Computed values

HSE run on Y6As5S (C2/m), Sc substituting for Y (site 2 of 2), 1 in 18 finished: D(E) averaged from about 0.4 eV below to about 0.4 eV above EF = 0.143 states/eV per atom
vdW-DF-cx run on Hf3TiSe6Te2 (P2/m) finished: D(E) averaged from about 0.4 eV below to about 0.4 eV above EF = 0.304 states/eV per atom
OFR2 run on Sr2CdAl7 (P-4m2) finished: D(E) averaged from about 0.4 eV below to about 0.4 eV above EF = 0.239 states/eV per atom
WC run on BaAg3In4 (P4/mmm), Ba-site Cs, 1 in 4 finished: D(E) averaged from about 0.4 eV below to about 0.4 eV above EF = 0.431 states/eV per atom
GGA-PBEsol run on Pt2Co3Ru3Al8 (I4/mmm) finished: D(E) averaged from about 0.4 eV below to about 0.4 eV above EF = 0.299 states/eV per atom, mixing energy relative to PtCo3Al4 and PtRu3Al4 in the P4/mmm structure = -13.81 meV per atom
r²SCAN run on LiBa2PtO6 (Fm-3m), Pt-site Cu, 1 in 4 finished: D(E) averaged from about 0.4 eV below to about 0.4 eV above EF = 0.824 states/eV per atom
HSE12s run on MgMoPt6 (P4/mmm) finished: D(E) averaged from about 0.4 eV below to about 0.4 eV above EF = 0.492 states/eV per atom
r²SCAN run on Y3NiGa3Si2 (P31m), neutral vacancy on the Si sublattice, 27-atom cell finished: D(E) averaged from about 0.4 eV below to about 0.4 eV above EF = 0.406 states/eV per atom
GGA-PBEsol run on TiNb2 (I4/mmm), neutral Nb-on-Ti antisite, 27-atom cell finished: D(E) averaged from about 0.4 eV below to about 0.4 eV above EF = 1.535 states/eV per atom
r²SCAN run on PuNi5 (P6/mmm), Ni-site Au (6-fold site), 1 in 30 finished: D(E) averaged from about 0.4 eV below to about 0.4 eV above EF = 1.232 states/eV per atom, degree of spin polarisation around EF = 5.69 %, net spin magnetic moment per cell = 36.95 μB, maximum local spin moment = 4.420 μB
HISS run on CaMg6Y2 (P-31m), neutral Mg interstitial, 54-atom cell finished: D(E) averaged from about 0.4 eV below to about 0.4 eV above EF = 0.627 states/eV per atom
rev-vdW-DF2 run on AlTaSe2S2 (P-1) finished: D(E) averaged from about 0.4 eV below to about 0.4 eV above EF = 0.201 states/eV per atom
HSE run on Ca3LaY3Te8 (R-3m), neutral Te-on-Ca antisite, 30-atom cell (remark: doubtful: the cell, or its vacuum, may be too small for this result) finished: D(E) averaged from about 0.4 eV below to about 0.4 eV above EF = 0.214 states/eV per atom
HISS run on In3Ga3S8 (Imm2), neutral vacancy on the In sublattice (6-fold site), 28-atom cell finished: D(E) averaged from about 0.4 eV below to about 0.4 eV above EF = 0.095 states/eV per atom
GGA-PBEsol run on Zr4AsSe3S2 (C2/m) finished: D(E) averaged from about 0.4 eV below to about 0.4 eV above EF = 0.386 states/eV per atom, mixing energy relative to Zr4AsSe5 and Zr4AsS5 in the C2/m structure = -3.682 meV per atom
r²SCAN run on Mg3Rh3In (R-3m), neutral Rh-on-Mg antisite, 28-atom cell finished: D(E) averaged from about 0.4 eV below to about 0.4 eV above EF = 0.434 states/eV per atom
optB88-vdW run on Hf2Ta2Se7Te (Pm), neutral vacancy on the Se sublattice (site 3 of 7), 24-atom cell finished: D(E) averaged from about 0.4 eV below to about 0.4 eV above EF = 0.316 states/eV per atom
r²SCAN run on Ti2Pd2InGa (P-6m2), neutral Ga vacancy, 36-atom cell finished: D(E) averaged from about 0.4 eV below to about 0.4 eV above EF = 0.707 states/eV per atom
r²SCAN run on Ta5Nb3C2N2 (P3m1), Nb-site vanadium (site 1 of 3), 1 in 12 finished: D(E) averaged from about 0.4 eV below to about 0.4 eV above EF = 0.380 states/eV per atom
r²SCAN run on Ti2TaNbC2 (P3m1), neutral C vacancy (next to 3 Nb and 3 Ta), 48-atom cell finished: D(E) averaged from about 0.4 eV below to about 0.4 eV above EF = 0.688 states/eV per atom
GGA-PBEsol run on Ru2Ni3PtAl6 (P4/mmm) finished: D(E) averaged from about 0.4 eV below to about 0.4 eV above EF = 0.390 states/eV per atom
r²SCAN run on YNiSn (P31m) finished: D(E) averaged from about 0.4 eV below to about 0.4 eV above EF = 0.414 states/eV per atom
r²SCAN run on infinite-layer LaNiO2, La-site K, 1 in 8 finished: D(E) averaged from about 0.4 eV below to about 0.4 eV above EF = 0.121 states/eV per atom, net spin magnetic moment per cell = 5.957 μB, maximum local spin moment = 0.766 μB
SOGGA run on Hf2CuAs4 (P-4m2), Zn substituting for Cu, 1 in 4 finished: D(E) averaged from about 0.4 eV below to about 0.4 eV above EF = 0.237 states/eV per atom
HSEsol run on LaRh6Sn4 (P-6m2), Rh-site Pt (12-fold site), 1 in 18 finished: D(E) averaged from about 0.4 eV below to about 0.4 eV above EF = 0.325 states/eV per atom
vdW-DF2 run on La2Rh3Ge (P63/mmc), Al substituting for Ge, 1 in 6 finished: D(E) averaged from about 0.4 eV below to about 0.4 eV above EF = 0.659 states/eV per atom
r²SCAN+SOC run on Zr3NiCu2Al3 (P31m), neutral Cu interstitial, 27-atom cell finished: D(E) averaged from about 0.4 eV below to about 0.4 eV above EF = 0.509 states/eV per atom
BLYP run on La5Ir2Zn5 (C2/m) finished: D(E) averaged from about 0.4 eV below to about 0.4 eV above EF = 0.887 states/eV per atom
r²SCAN run on ScS (P63/mmc), Sc-site Ti, 1 in 18 finished: D(E) averaged from about 0.4 eV below to about 0.4 eV above EF = 0.542 states/eV per atom, degree of spin polarisation around EF = -0.66 %, net spin magnetic moment per cell = 1.203 μB, maximum local spin moment = 1.101 μB
vdW-DF-cx run on TiTaIr2 (P4/mmm), neutral Ir-on-Ti antisite, 32-atom cell finished: D(E) averaged from about 0.4 eV below to about 0.4 eV above EF = 0.585 states/eV per atom
HSE run on Ca2NiSn2 (C2/m), neutral Ni-on-Sn antisite defect (9-fold site), 30-atom cell finished: D(E) averaged from about 0.4 eV below to about 0.4 eV above EF = 0.409 states/eV per atom
BEEF-vdW run on WRuCu2Al6 (C2), Cu-site Au (14-fold site), 1 in 6 finished: D(E) averaged from about 0.4 eV below to about 0.4 eV above EF = 0.460 states/eV per atom